Calculated properties

crystal	space group	functional	shear modulus [GPa]	Young's modulus [GPa]	Poisson ratio	density [g/cm³]	hydrostatic bulk modulus [GPa]	universal anisotropy index
hexagonal Cu1 Sc3 Si2 Zn3	P-62m	DFT (r2SCAN)	77.4	187	0.21	5.15	107	0.23
BaAuIn2Ga	I4mm	DFT (r2SCAN)	30.1	76.7	0.27	8.15	55.9	0.31